Simulation summary

hexagonal Hf₅Sb₄ (space group P6₃/mcm); r2SCAN+SOC; volume 21.6 Å^3/atom
trigonal CsLiZnF₆ (space group P-31c); PET-MAD-S 1.6 (machine-learned potential); volume 16.6 Å^3/atom